{"compound": "gas-phase dissociative ionization e⁻ + Ni(MeCp)H → Ni(MeCp) + H⁺ + 2 e⁻", "method": "ωB97M-V//ωB97X-D3(BJ)", "remark": "not checked against measurements", "0 K thermochemical limit for the reaction [eV]": 16.27}
{"compound": "gas-phase ion-pair formation e⁻ + Ni(CO)2(NMe3) → Ni(CO)2⁻ + NMe3⁺ + e⁻", "method": "ωB97M-V//ωB97X-D3(BJ)", "remark": "not checked against measurements; the double hybrid and the other functionals disagree", "0 K thermochemical limit for the reaction [eV]": 8.24}
{"compound": "the gas-phase dissociative electron attachment e⁻ + Ge(OH)(Me-amd) → Ge(Me-amd)⁻ (rearranged) + OH", "system": "Me-amd: N,N'-dimethylacetamidinato", "method": "B2GP-PLYP-D3(BJ)//ωB97X-D3(BJ)", "remark": "not checked against measurements", "0 K thermochemical limit for the reaction [eV]": 4.17}
{"compound": "electron-induced dipolar dissociation of gaseous RuO2Br into Br⁻ and RuO2⁺", "method": "ωB97M-V//ωB97X-D3(BJ)", "remark": "not checked against measurements", "0 K thermochemical limit for the reaction [eV]": 9.29}
{"compound": "gas-phase dissociative ionization e⁻ + Rh(OMe)2 → Rh(OMe)⁺ (rearranged) + OCH3 + 2 e⁻", "method": "CCSD(T)//ωB97X-D3(BJ)", "remark": "not checked against measurements", "0 K thermochemical limit for the reaction [eV]": 10.25}
{"compound": "gas-phase dissociative ionization e⁻ + Si(OH)2(OMe)2 → Si(OH)2(OMe) + OCH3⁺ (rearranged) + 2 e⁻", "method": "B2GP-PLYP-D3(BJ)//ωB97X-D3(BJ)", "remark": "not checked against measurements", "0 K thermochemical limit for the reaction [eV]": 12.47}
{"compound": "gas-phase electron-impact dissociative ionization e + TaH2Cl3 → TaHCl3⁺ + H + 2e", "method": "ωB97M-V//ωB97X-D3(BJ)", "remark": "not checked against measurements", "0 K thermochemical limit for the reaction [eV]": 9.92}
{"compound": "I⁻ formation via the gas-phase ion-pair process SiI + e → I⁻ + Si⁺ + e", "method": "CCSD(T)//ωB97X-D3(BJ)", "remark": "not checked against measurements", "0 K thermochemical limit for the reaction [eV]": 8.13}